Simulation summary

| Crystal | Symmetry | System | Method | Remark | Defect formation energy [eV] |
|---|---|---|---|---|---|
| Cd2 S5 Se1 Zn4 | Cm | Li_i^0, 36-atom cell, from the pure elements | HSE | doubtful: it includes the strain energy of another functional's geometry | 0.3 |
| Cd1 Sb1 Tl1 | Pnma | Cd_i^0, 24-atom cell, from the pure elements | OFR2 | doubtful: it includes the strain energy of another functional's geometry | 1.4 |
| Cu1 Ga1 Mg4 | C2/c | Ga_Mg^0 (12-fold site), 24-atom cell, from the pure elements | GAM | doubtful: it includes the strain energy of another functional's geometry | -0.3 |
| Au1 Cl3 Fr4 | Cmmm | Cl_Au^0, 32-atom cell, from the pure elements | PET-MAD-S 1.6 (machine-learned potential) | - | -3.7 |
| In3 Zr5 | P6_3/mcm | O_i^0, 32-atom cell, In-rich | GGA-PBEsol | - | -5.9 |
| Pt11 W3 | Pm | V_W^0 (site 2 of 2), 28-atom cell, Pt-rich | GGA-PBEsol | - | 1.1 |
| In1 Mg1 N1 Sc2 | P4/mmm | H_i^0, 30-atom cell, from the pure elements | SevenNet-0 (machine-learned potential) | - | -0.4 |
| Se1 Si3 Te3 Y8 | R-3m | V_Y^0 (6-fold site), 30-atom cell, from the pure elements | LDA | doubtful: it includes the strain energy of another functional's geometry | 4.7 |
| Pd1 Rh2 Sb1 | I4/mmm | V_Rh^0, 32-atom cell, from the pure elements | r²SCAN | - | 0.2 |
| Te8 Ti5 | C2/m | C_i^0, 26-atom cell, Te-rich | r²SCAN | - | 1.8 |
| ordered Cd0.5Zn0.5In2O4 | C2/m | V_In^0 (6-fold site), 28-atom cell, from the pure elements | PBEsol+D3(BJ) | doubtful: it includes the strain energy of another functional's geometry | 9.0 |
| ordered Cd0.6Hg0.4Te | Cm | Te_Hg^0 (site 2 of 2), 30-atom cell, from the pure elements | r2SCAN+D4 | doubtful: it includes the strain energy of another functional's geometry | 1.6 |